1. Ti6MnAl2 in P-62m: r2SCAN V_zz(Mn) 7.08 ×10²¹ V/m², Mn-site field-gradient asymmetry parameter 0.05, magnitude of C_Q(Mn) 56.5 MHz, highest Mn NQR frequency 16.9 MHz, V_zz(Al) 3.08 ×10²¹ V/m², Al-site field-gradient asymmetry parameter 0.06
2. orthorhombic K₃GaCl₆ in Cmc2₁: r2SCAN+rVV10 volume 31.3 Å3/atom
3. rhombohedral Ca₂Pd₃Si in R3̄m: r2SCAN volume 18.2 Å3/atom
4. tetragonal Zr₁₂AgIn₃ in P4/mmm: r2SCAN shortest Zr–Ag bond length 3.11 Å, Zr–Zr nearest-neighbor distance 3.11 Å, shortest Zr–In bond length 3.15 Å
5. cubic Fe₂CoSn in F4̄3m: r2SCAN shortest Fe–Co bond length 2.59 Å, Fe–Fe nearest-neighbor distance 2.59 Å, shortest Fe–Sn bond length 2.59 Å
6. tetragonal TaPd₆Ga in P4/mmm: r2SCAN interband imaginary permittivity ε″ at 3 eV 20, interband imaginary permittivity ε″ at 5 eV 7.3
7. orthorhombic CeBeH₅ in Imm2: r2SCAN volume 8.2 Å3/atom
8. C3H2N6O2 in P212121: HSE06 computed band gap E_g 5.07 eV
9. tetragonal Hf₂MoAl in P4/mmm: r2SCAN unscreened Drude ħω_p 4.45 eV, minimum unscreened plasma energy over polarizations 3.92 eV, first (lowest) plasmon energy 17.55 eV, solar absorptance α_s (opaque) 46 %, visible light transmission (VLT) through a 10 nm film 21 %, width of the photon-energy range with hyperbolic dispersion 0.00 eV
10. GaAm3O6 in Cmc21: r2SCAN shortest Ga–O bond length 1.83 Å, shortest Am–O bond length 2.26 Å
11. orthorhombic TlSc₂IO₈ in Cmmm: r2SCAN V_zz(I) 1.97 ×10²¹ V/m², I-site field-gradient asymmetry parameter 0.57, magnitude of C_Q(I) 32.8 MHz, highest I NQR frequency 9.31 MHz
12. tetragonal LiTlBr₄ in I4̄: r2SCAN+rVV10 linear pressure coefficient of E_g -199 meV/GPa, computed derivative of the band gap with respect to ln V 2.32 eV, computed a_V (lowest direct gap) 2.32 eV, bulk modulus B 11.7 GPa
13. orthorhombic BiVO₄ in Cmcm: r2SCAN density-of-states mass of conduction electrons 1.3 mₑ, electron effective density of states (Nc) at room temperature 3.8e+19 cm⁻³, gap to the next-higher conduction band 0.29 eV, m_h 1.9 mₑ, hole DOS mass m_dh 2.4 mₑ, effective valence band density of states (300 K) 9.5e+19 cm⁻³
14. orthorhombic Sc₆Ni₅ in Immm: r2SCAN computed band gap E_g 0.00 eV
15. orthorhombic La₄AuGa₃ in Pmm2: r2SCAN real permittivity ε′ at 633 nm -1.2, imaginary part of the dielectric function at 633 nm 20
16. trigonal Ti₃Au₄Al₂ in P3̄m1: r2SCAN CIE L* 76, redness (a*) 3, b* value 2, chroma in the CIE L*a*b* colour space 3